Simulation summary

Compound & Space group & Theory & Remark & Formation enthalpy [eV per atom] \\
\hline
TaSn4S5Se5 & Cm & rVV10 & - & -0.5 \\
tetragonal CaIrNiP$_2$ & I$\bar{4}$m2 & PET-OMat-S (machine-learned potential) & - & -0.8 \\
tetragonal Co$_4$Pt$_5$Ni$_4$ & I4/m & PET-OMat-S (machine-learned potential) & - & -0.1 \\
monoclinic ordered Al$_{0.2}$In$_{0.8}$As$_{0.4}$Sb$_{0.6}$ & Cm & DFT-LDA & doubtful: it includes the strain energy of another functional's geometry & -0.1 \\
orthorhombic Cu$_5$Ge & Cmmm & PET-MAD-S 1.6 (machine-learned potential) & - & 0.0 \\
tetragonal BaNi$_2$Ga$_2$ & I4/mmm & PET-OMat-S (machine-learned potential) & - & -0.3 \\
monoclinic La$_2$YScO$_6$ & P2$_1$/c & DFT (PBEsol) & - & -3.6 \\
monoclinic TaNb$_5$C$_3$Se$_6$ & Cm & r2SCAN+D3(BJ) & - & -0.9 \\